Calculated properties

orthorhombic PtNi2B in No. 63; r2SCAN meta-GGA; electronic density of states near the Fermi level (within about 0.4 eV): 0.663 states/eV per atom
tetragonal VRu4Ge3 in No. 139, neutral vanadium-on-Ru antisite defect, 32-atom host supercell; r²SCAN+rVV10; electronic density of states near the Fermi level (within about 0.4 eV): 0.368 states/eV per atom; spin polarization near E_F: 32.83 %; total spin moment per cell: 0.920 μ_B; maximum atom-resolved spin moment: 0.748 μ_B
monoclinic Ba2CaTaO6 in No. 12, Ba_i^0 defect, 30-atom host supercell; TM; electronic density of states near the Fermi level (within about 0.4 eV): 0.548 states/eV per atom
cubic TiRhCo4 in No. 216, Zr_Ti defect, on 1 of 4 sublattice sites; r2SCAN meta-GGA (remark: doubtful); electronic density of states near the Fermi level (within about 0.4 eV): 0.955 states/eV per atom; spin polarization near E_F: -57.02 %; total spin moment per cell: 27.34 μ_B; maximum atom-resolved spin moment: 1.875 μ_B
monoclinic PdSn4 in No. 12, Pb_Sn defect (site 3 of 3), on 1 of 24 sublattice sites; DFT-LDA; electronic density of states near the Fermi level (within about 0.4 eV): 0.458 states/eV per atom
HfTa5Ag2 in P-4m2; r²SCAN+SOC; electronic density of states near the Fermi level (within about 0.4 eV): 0.953 states/eV per atom
tetragonal CsRu2P2 in No. 139; LAK; electronic density of states near the Fermi level (within about 0.4 eV): 0.434 states/eV per atom
tetragonal CaRhN in No. 131, Ga_Rh defect, on 1 of 8 sublattice sites; r²SCAN+SOC; electronic density of states near the Fermi level (within about 0.4 eV): 0.412 states/eV per atom
monoclinic Cu2AlTeSe2 in No. 8; DFT (PBEsol); electronic density of states near the Fermi level (within about 0.4 eV): 0.506 states/eV per atom
HfZr2Ti4N7 in R3m, B substituting for N (site 7 of 7), 4.76% B; DFT-LDA; electronic density of states near the Fermi level (within about 0.4 eV): 0.370 states/eV per atom
tetragonal MnPd4Cu4 in No. 139; HSE06 hybrid DFT; electronic density of states near the Fermi level (within about 0.4 eV): 0.241 states/eV per atom; spin polarization near E_F: -7.21 %; maximum atom-resolved spin moment: 4.279 μ_B
monoclinic MgAg5Ga6 in No. 12; r2SCAN meta-GGA; electronic density of states near the Fermi level (within about 0.4 eV): 0.318 states/eV per atom
rhombohedral FrRhF6 in No. 148, O_F defect, on 1 of 18 sublattice sites; DFT (PBEsol); electronic density of states near the Fermi level (within about 0.4 eV): 0.500 states/eV per atom; spin polarization near E_F: -59.40 %; total spin moment per cell: 6.986 μ_B; maximum atom-resolved spin moment: 1.113 μ_B
SnGe3 in Cm; DFT (PBEsol); electronic density of states near the Fermi level (within about 0.4 eV): 0.087 states/eV per atom
monoclinic NbPtS3Se in No. 6, V_S^0 defect (site 1 of 3), 24-atom host supercell; rev-vdW-DF2; electronic density of states near the Fermi level (within about 0.4 eV): 0.360 states/eV per atom
tetragonal TiNb2Sn in No. 131; HSE06 hybrid DFT (remark: doubtful: the average over energy may be far from the value at the Fermi level itself, and can even change the other way); electronic density of states near the Fermi level (within about 0.4 eV): 0.914 states/eV per atom
cubic RuFeAl2 in No. 225; r2SCAN meta-GGA; electronic density of states near the Fermi level (within about 0.4 eV): 0.921 states/eV per atom; spin polarization near E_F: -77.53 %; maximum atom-resolved spin moment: 1.608 μ_B
orthorhombic Sc3P in No. 62, V_P^0 defect, 32-atom host supercell; DFT-LDA; electronic density of states near the Fermi level (within about 0.4 eV): 1.229 states/eV per atom
AuCu2InSn4 in P-3m1, Ni substituting for Cu, 1 in 8; MS-B86bl; electronic density of states near the Fermi level (within about 0.4 eV): 0.420 states/eV per atom
monoclinic Ta4Nb2Si2C7P in No. 6, short dopant–dopant distance; DFT (PBEsol); electronic density of states near the Fermi level (within about 0.4 eV): 0.313 states/eV per atom
tetragonal MnPt14Pd in No. 123, V_Pt^0 defect (site 3 of 5), 32-atom host supercell; r2SCAN meta-GGA; electronic density of states near the Fermi level (within about 0.4 eV): 1.254 states/eV per atom; spin polarization near E_F: 3.44 %; total spin moment per cell: 11.04 μ_B; maximum atom-resolved spin moment: 4.201 μ_B
Sr5Zn6 in C2/m, Mg substituting for Zn (site 3 of 3), 1 in 18; r²SCAN+D3(BJ)-ATM; electronic density of states near the Fermi level (within about 0.4 eV): 0.785 states/eV per atom
hexagonal Sc2Zn3Al in No. 194; DFT (PBEsol); electronic density of states near the Fermi level (within about 0.4 eV): 0.778 states/eV per atom; polycrystalline shear modulus in the Voigt-Reuss-Hill approximation: 62.03 GPa; E_Hill: 152.2 GPa; elastic stiffness constant C11: 174.3 GPa; elastic stiffness constant C12: 55.53 GPa; elastic stiffness constant C13: 48.94 GPa
cubic ReTe2 in No. 205; vdW-DF2; electronic density of states near the Fermi level (within about 0.4 eV): 1.100 states/eV per atom
Hf2ZrAgN in P2/m, C substituting for N, 1 in 6; r²SCAN+SOC; electronic density of states near the Fermi level (within about 0.4 eV): 0.474 states/eV per atom
orthorhombic Zn3Ga2Ge3N8 in No. 35, In_Ge defect (site 2 of 2), on 1 of 6 sublattice sites; DFT (PBEsol); electronic density of states near the Fermi level (within about 0.4 eV): 0.147 states/eV per atom
monoclinic Hf2WTiO8 in No. 5; rMS-RPBEl; electronic density of states near the Fermi level (within about 0.4 eV): 0.506 states/eV per atom; maximum atom-resolved spin moment: 0.001 μ_B
MgLa2Cu3Zn4 in P-4m2; SCAN+rVV10; electronic density of states near the Fermi level (within about 0.4 eV): 0.677 states/eV per atom
tetragonal Mo4Ge3Si5 in No. 99, Nb_Mo defect (site 4 of 4), on 1 of 16 sublattice sites; r²SCAN+D3(BJ)-ATM; electronic density of states near the Fermi level (within about 0.4 eV): 0.173 states/eV per atom
monoclinic WAs2 in No. 12, Mn_W defect, on 1 of 12 sublattice sites; HSE06 hybrid DFT; electronic density of states near the Fermi level (within about 0.4 eV): 0.264 states/eV per atom; spin polarization near E_F: 2.45 %; total spin moment per cell: 4.322 μ_B; maximum atom-resolved spin moment: 4.040 μ_B
orthorhombic Sn2Si2CGe3 in No. 35, P_C defect (next to 4 Sn), 16.7% P-doped; r2SCAN meta-GGA; electronic density of states near the Fermi level (within about 0.4 eV): 0.089 states/eV per atom
tetragonal Si7C3 in No. 119, V_C^0 defect (site 2 of 2), 50-atom host supercell; DFT-LDA; electronic density of states near the Fermi level (within about 0.4 eV): 0.187 states/eV per atom